Calculated properties

MoS₂, nanosheet
functional: PET-OMat-S (machine-learned potential)
remark: without LO-TO splitting
top zone-centre optical mode: 460 cm-1

trigonal AlGaAs₂ (P3m1)
functional: SevenNet-l3i5 (machine-learned potential)
E_f: -0.42 eV per atom

tetragonal TiZrSr₂O₆ (P4/mmm), P4/mmm chemical order, 67% hetero-pairs
functional: DFT (PBEsol)
ΔE vs. Fm3̄m order: 15.42 meV atom⁻¹

Al3InAs4 (P-43m), -0.5% uniaxial strain along [110]
functional: MACE-MPA-0+D3(BJ) (machine-learned potential)
V/N: 24.0 A^3/atom

anti-CdCl2-type Cs₂O, biaxially strained by +2% in the (0001) plane
functional: DFT (PBEsol)
remark: without LO-TO splitting
top zone-centre optical mode: 273 cm-1

rhombohedral SnMgN₂ (R3m), +3% [0001] uniaxial strain
functional: DFT (PBE)
strain averaged over the two transverse directions: -0.477 %

VN (P63mc), at 9 GPa
functional: DFT (LDA)
remark: doubtful: it includes the strain energy of another functional's geometry
relative enthalpy (rocksalt structure taken as zero): 390.5 meV atom⁻¹

Ga3Al2P4As (Cm), +3% uniaxial strain along [001], other dimensions held
functional: DFT (LDA)
calculated lowest direct bandgap: 1.417 eV

ε-SnCu₃ (Pmmn), biaxially strained by +1.5% in the (001) plane
functional: DFT (LDA)
longest Cu bond length in the first coordination shell: 2.861 Å
perpendicular strain ε⊥ along the (001) normal: -2.071 %

orthorhombic B₂NP (Cmm2)
functional: DFT (LDA)
remark: doubtful: it includes the strain energy of another functional's geometry
E_f: -0.34 eV per atom

trigonal GaB₂N₂P (P3m1), using the AlB₂N₂P cell parameters
functional: DFT (r2SCAN)
incompressibility: 243 GPa

trigonal In₄PAs₂Sb (P3m1)
functional: GFN1-xTB (tight binding)
V/N: 29.1 A^3/atom

monoclinic Ni₃CoGeSi₃ (Pm)
functional: DFT (PBE)
remark: doubtful: the average over energy may be far from the value at the Fermi level itself, and can even change the other way
density of states within about 0.2 eV of the Fermi energy: 0.284 states/eV per atom

stannite-type ZnCu₂SiSe₄
functional: PBEsol+U
average electron effective mass: 0.11 m0

KNaH2 (P4/mmm), +3% shear strain between [110] and [001]
functional: DFT (LDA)
mean nearest-neighbour distance: 2.575 Å
shortest Na–neighbor distance in the first coordination shell: 2.575 Å
longest Na bond length in the first coordination shell: 2.579 Å

monoclinic AlScSi₂O₇ (C2)
functional: DFT (PBEsol)
calculated electronic band gap: 4.72 eV